gaseous SiMe2, name: dimethylsilicon
functional: ωB97M-V without VV10//ωB97X-D3(BJ)
molecular dipole moment: 1.18 D